Calculated properties

[r2SCAN molecular dynamics] chlorine-terminated Si0.5Ge0.5 (100) in the 2×1 reconstruction with singly capped dimer atoms, one impact of a neutral 15 eV Ar atom, 0° incidence, line of flight 0.53 Å from Cl located 2.0 Å above the top and 1.22 Å from Ge located at the top, surface temperature 0 K, depths relative to the host's highest atom, below positive (remark: one trajectory, not a mean): net potential-energy increase ΔE_p after 60.1 fs = 2.88 eV, net potential-energy increase ΔE_p after 74.8 fs = 5.08 eV, net potential-energy increase ΔE_p after 92.8 fs = 7.76 eV, net potential-energy increase ΔE_p after 107.8 fs = 8.20 eV, net potential-energy increase ΔE_p after 137.8 fs = 7.43 eV, net potential-energy increase ΔE_p after 152.8 fs = 7.79 eV
[r2SCAN molecular dynamics] reconstructed clean m-HfO2(001) surface, subsequently with O exchanged for 2 Cl (2.8 per nm²), recoil ejection of HfCl from the surface, Hf at z_top − 3.62 Å (z_top = highest atom), HfCl kicked as one unit along the outward normal with its shared ligands, bonded to the surface via 5 Hf-O, 1 Hf-Cl and 1 Cl-Hf, A = 1.06 nm², T = 0 K, 25.31 eV recoil, single trajectory: net potential-energy increase ΔE_p after 10.66 fs = 2.04 eV, net potential-energy increase ΔE_p after 22.89 fs = 4.95 eV, net potential-energy increase ΔE_p after 36.2 fs = 7.03 eV, net potential-energy increase ΔE_p after 48.23 fs = 8.48 eV, net potential-energy increase ΔE_p after 63.84 fs = 10.06 eV, net potential-energy increase ΔE_p after 80.13 fs = 11.02 eV
[r2SCAN molecular dynamics] fluorine-modified germanium (100) (starting surface: clean, p(2×2) asymmetric dimers, amount added: 3.1 atoms/nm²), recoil ejection of GeF from the surface, 5.666 eV center-of-mass recoil of GeF along the outward normal, with its Ge atom 1.67 Å below the highest atom and 3 Ge-Ge bonds to the substrate, cell area 1.28 nm², T = 0 K, one trajectory: net potential-energy increase ΔE_p after 174.07 fs = 4.43 eV, net potential-energy increase ΔE_p after 219.84 fs = 4.75 eV
[r2SCAN molecular dynamics] initially bare Si(100), with buckled dimers (p(2×2)), then modified (added H: 1.7 per nm²), recoil ejection of SiH from the surface, kick along the outward normal to the group SiH as a whole, which has 3 Si-Si bonds to the surface and whose Si lies 1.38 Å below the highest atom, 1.18 nm² cell at 0 K, one trajectory after a recoil of 9.505 eV: net potential-energy increase ΔE_p after 74.69 fs = 6.97 eV, net potential-energy increase ΔE_p after 94.27 fs = 7.38 eV, net potential-energy increase ΔE_p after 114.07 fs = 7.37 eV, net potential-energy increase ΔE_p after 131.67 fs = 7.25 eV
[r2SCAN molecular dynamics] free sheet of graphene, one impact of a neutral 50 eV Ar atom, incident at 75° from the normal, on a line that passes 1.77 Å from C at the top and 1.39 Å from C at the top, slab at 0 K, depths below the host's highest atom, negative above it (remark: one trajectory, not a mean): net potential-energy increase ΔE_p after 0.8 fs = -0.03 eV, net potential-energy increase ΔE_p after 5 fs = -0.03 eV, net potential-energy increase ΔE_p after 9.2 fs = 0.00 eV, net potential-energy increase ΔE_p after 13.4 fs = 0.04 eV, net potential-energy increase ΔE_p after 17.6 fs = 0.12 eV, net potential-energy increase ΔE_p after 21.8 fs = 0.31 eV
[r2SCAN molecular dynamics] two-dimensional WSe2 monolayer, one impact of a neutral 25 eV H atom, at normal incidence, trajectory 0.51 Å from the outermost Se and 1.48 Å from W lying 1.7 Å below the top, 0 K substrate, depths referenced to the uppermost host atom, positive downward, negative above it (remark: the pseudopotentials make the closest collision's repulsion too low; one trajectory, not a mean): net potential-energy increase ΔE_p after 6.2 fs = 0.63 eV, net potential-energy increase ΔE_p after 7.4 fs = 18.95 eV, net potential-energy increase ΔE_p after 7.7 fs = 23.42 eV, net potential-energy increase ΔE_p after 8.9 fs = 1.04 eV, net potential-energy increase ΔE_p after 10.8 fs = 0.03 eV, net potential-energy increase ΔE_p after 13.6 fs = 0.05 eV
[r2SCAN molecular dynamics] initially bare MgO(100), then modified (O replaced by 2 Cl: 2.8 per nm²), recoil ejection of Mg from the surface, kick along the outward normal to the Mg atom, which has 1 Mg-O and 3 Mg-Cl bonds to the surface and lies 0.40 Å below the highest atom, 1.41 nm² cell at 0 K, one trajectory after a recoil of 11.14 eV: net potential-energy increase ΔE_p after 50.97 fs = 7.89 eV, net potential-energy increase ΔE_p after 64.21 fs = 8.47 eV, net potential-energy increase ΔE_p after 77.35 fs = 9.00 eV, net potential-energy increase ΔE_p after 95.06 fs = 9.27 eV
[r2SCAN molecular dynamics] amorphous SiO2 surface with a free OH density of 1.4 nm⁻², one impact of a neutral 25 eV Kr atom, 0° off-normal, 0 K slab, initial line of flight 0.34 Å from O (z = 0.6 Å) and 1.46 Å from Si (z = 1.2 Å), depth z positive into the slab from the outermost host atom (remark: the total energy wasn't well conserved; one trajectory, not a mean; a learned potential made the glass): net potential-energy increase ΔE_p after 1.3 fs = -0.02 eV, net potential-energy increase ΔE_p after 10.3 fs = 0.17 eV, net potential-energy increase ΔE_p after 19.3 fs = 1.99 eV, net potential-energy increase ΔE_p after 28.3 fs = 6.01 eV, net potential-energy increase ΔE_p after 29.8 fs = 6.28 eV, net potential-energy increase ΔE_p after 43.2 fs = 9.95 eV
[r2SCAN molecular dynamics] initially bare α-Al2O3(0001), then modified (O replaced by 2 F: 10.2 per nm²), recoil ejection of AlF from the surface, kick along the outward normal to the group AlF as a whole with ligands that it shared with its neighbours, which has 1 Al-O, 3 Al-F and 1 F-Al bonds to the surface and whose Al lies 2.74 Å below the highest atom, 1.37 nm² cell at 0 K, one trajectory after a recoil of 19.17 eV: net potential-energy increase ΔE_p after 6.04 fs = 1.95 eV, net potential-energy increase ΔE_p after 12.22 fs = 4.36 eV, net potential-energy increase ΔE_p after 18.79 fs = 6.53 eV, net potential-energy increase ΔE_p after 26.94 fs = 7.59 eV, net potential-energy increase ΔE_p after 37.43 fs = 7.54 eV, net potential-energy increase ΔE_p after 51.76 fs = 7.46 eV
[r2SCAN molecular dynamics] fluorinated anatase TiO2(001), with 4.7 terminal F per nm², recoil ejection of Ti from the surface, single recoil event of 15.93 eV, Ti knocked outward at 0° to the surface normal, starting 1.67 Å below the highest atom, 5 Ti-O bonds to the substrate, 1.28 nm² supercell at 0 K: net potential-energy increase ΔE_p after 88.8 fs = 11.57 eV, net potential-energy increase ΔE_p after 121.8 fs = 12.37 eV, net potential-energy increase ΔE_p after 151.75 fs = 12.55 eV
[r2SCAN molecular dynamics] two-dimensional MoS2 monolayer, one impact of a neutral 5 eV O atom, impinging along the normal 0.1 Å from the topmost Mo atom, passing 1.77 Å and 1.80 Å from top-layer S atoms, 0 K substrate, depth positive below the host's top atom, negative above (remark: the total energy wasn't well conserved; one trajectory, not a mean): net potential-energy increase ΔE_p after 73.6 fs = 2.13 eV, net potential-energy increase ΔE_p after 94.7 fs = 2.45 eV, net potential-energy increase ΔE_p after 220 fs = -0.60 eV, net potential-energy increase ΔE_p after 303 fs = 1.83 eV, net potential-energy increase ΔE_p after 410.3 fs = 2.54 eV, net potential-energy increase ΔE_p after 564.8 fs = 0.54 eV
[r2SCAN molecular dynamics] initially bare Al(111), then modified (added O: 14.5 per nm²), recoil ejection of O from the surface, kick along the outward normal to the O atom, which has 3 O-Al bonds to the surface and is outermost, 0.83 nm² cell at 0 K, one trajectory after a recoil of 11.43 eV: net potential-energy increase ΔE_p after 4.69 fs = 1.56 eV, net potential-energy increase ΔE_p after 10.04 fs = 4.52 eV, net potential-energy increase ΔE_p after 15.58 fs = 6.51 eV, net potential-energy increase ΔE_p after 24.03 fs = 7.67 eV, net potential-energy increase ΔE_p after 34.04 fs = 8.49 eV, net potential-energy increase ΔE_p after 43.59 fs = 9.08 eV
[r2SCAN molecular dynamics] (100) surface of copper, initially bare, with 7.9 chlorine atoms added per square nanometer, recoil ejection of Cu from the surface, outward normal kick of 6.237 eV, Cu site with 8 Cu-Cu and 2 Cu-Cl bonds to the surface, 1.66 Å down from the uppermost atom, 1.01 nm² surface cell at 0 K, one trajectory: net potential-energy increase ΔE_p after 107.72 fs = 3.21 eV, net potential-energy increase ΔE_p after 136.91 fs = 3.58 eV, net potential-energy increase ΔE_p after 163.32 fs = 4.30 eV, net potential-energy increase ΔE_p after 189.18 fs = 4.99 eV
[r2SCAN molecular dynamics] β-Si3N4 (0001) face with 6.0 Si–H/nm² plus 6.0 NH/nm², recoil ejection of SiH from the surface, SiH launched as a whole with 19.9 eV along the outward normal, its Si having 3 bonds to surface N and lying 1.16 Å below the outermost atom, 1.50 nm² surface cell, T = 0 K, single trajectory (remark: may be off, as the trajectory didn't conserve energy well): net potential-energy increase ΔE_p after 4.74 fs = 2.39 eV, net potential-energy increase ΔE_p after 9.6 fs = 6.11 eV, net potential-energy increase ΔE_p after 15.49 fs = 9.65 eV, net potential-energy increase ΔE_p after 23.19 fs = 11.84 eV, net potential-energy increase ΔE_p after 34.41 fs = 13.30 eV, net potential-energy increase ΔE_p after 196.7 fs = 14.75 eV
[r2SCAN molecular dynamics] TiN (100) (bare starting surface, added oxygen coverage 22.4 nm⁻²), recoil ejection of Ti from the surface, single recoil event of 14.77 eV, Ti knocked outward at 0° to the surface normal, starting 2.15 Å below the highest atom, 5 Ti-O bonds to the substrate, 0.71 nm² supercell at 0 K: net potential-energy increase ΔE_p after 7.18 fs = 2.16 eV, net potential-energy increase ΔE_p after 15.03 fs = 3.31 eV, net potential-energy increase ΔE_p after 22 fs = 3.91 eV, net potential-energy increase ΔE_p after 31.2 fs = 6.23 eV, net potential-energy increase ΔE_p after 41.99 fs = 8.23 eV, net potential-energy increase ΔE_p after 53.05 fs = 9.51 eV